Computed values

RPBE on rescaled rev-vdW-DF2 geometries predicts that sulfur outdiffusion at silicon-terminated tetragonal MoSi$_2$(112) (1.2 S atoms/nm², from the most stable subsurface site within 2.15 Å of the surface to the most stable surface site) (remark: not checked against measurements; metastable, as a structure with a displaced host atom lies over 1 eV lower; the saddle leads to a state with a displaced host atom; not the effective barrier, as the route passes a lower minimum that would trap the atom) has an energy of the saddle point relative to the starting site, without zero-point energy of 0.22 eV.

binary-encounter-Bethe (BEB) theory on G0W0 levels//ωB97X-D3(BJ) predicts that gaseous C(OH)2 (name: dihydroxocarbon) (remark: not checked against measurements) has an electron impact energy at maximum σ$_{ion}$ of 90 eV.

ωB97M-V//r2SCAN+rVV10 predicts that the etch step *HfF4 + HF(g) → *HfF4-F + H (on 1 O), where F is shared with Hf (HF splitting its H-F bond) on a-HfO$_2$ with an areal fluorine density of 6.7×10¹⁴ cm⁻² (site with one Hf atom initially bonded to three O (1.96, 2.03, 2.03 Å) and four F (2.16, 2.18, 2.25, 2.43 Å), 1.19 nm² surface cell) (remark: not checked against measurements; a barrierless path may exist; a higher saddle may lie on the way; one patch of a glass that a learned potential made; one site of one small amorphous model; other bonds change too; the product isn't quite the equation's; the saddle covers only a later part of the step; the saddle covers only part of the step; the surface is metastable, as it has a lower form) has an activation energy of the reverse reaction of 0.19 eV.

ωB97M-V/C-PCM//B3LYP-D4 gives the aqueous cleavage of the Ga-O bond of GaF2(H2O)-OGa(OH)2(H2O) (a cluster model of Ga2O3) by HF2⁻ (3 further explicit waters, etchant at 1 mol/L, a path on which the metal first binds the new group) (remark: this method missed its lab check; the metal has fewer neighbors than in many solids, so may react far more easily than its film; the metal may hold too few waters; ωB97M-V's barriers on metals are below measured ones; forms with a further bridge, which can be much lower, were left out) an activation free energy at 25 °C (largest rise from the reactants or any earlier minimum) of 38.2 kJ/mol and a log10 of the reaction rate per bond in 1/s from the Eyring equation at 25 °C with 1 M etchant of 6.1.